Task: estimate the HSE06 result for the (v$_{O}$ + Mg$_{Zr}$) complex in baddeleyite (ZrO$_2$) (charge +1, spin 1/2, on the O site with 3 Zr at a mean 2.09 Å, about C1 symmetry, nucleus: Zr with 7 O at 2.05 to 2.31 Å, 2.31 Å from the atom with the most spin) (remark: this charge is never the stable one).
Answer: quadrupole coupling eQVzz/h of ⁹¹Zr -32.5 MHz, field-gradient asymmetry η 0.37, net spin on the atom (in its Voronoi cell) -0.011 electrons, net s spin on the atom (in its PAW sphere) -0.002 electrons and net d spin on the atom (in its PAW sphere) -0.008 electrons

Q: What does r²SCAN on HSE06 geometries give for Ta on Hf's site next to Zr on Hf's site in monoclinic HfO2 (P21/c) (charge 0, spin 1/2, about C1 symmetry, nucleus: Zr with 7 O at 2.04 to 2.28 Å, part of the defect, 3.4 Å from the atom with the most spin) (remark: not checked against measurements)?
A: The quadrupole coupling eQVzz/h of ⁹¹Zr is -20.0 MHz.

Q: What does r²SCAN on HSE06 geometries give for the (La$_{Hf}$ + F$_{O}$) complex in ordered Hf$_{0.5}$Zr$_{0.5}$O$_2$ (Pc, no. 7) (polar orthorhombic phase, Hf and Zr in alternate (001) planes, charge -1, spin 1/2, on the O site with 1 Hf and 2 Zr at a mean 2.11 Å, about C1 symmetry, nucleus: Zr with 7 O at 2.07 to 2.21 Å, 3.31 Å from the atom with the most spin) (remark: not checked against measurements)?
A: The quadrupole coupling eQVzz/h of ⁹¹Zr is 12.5 MHz.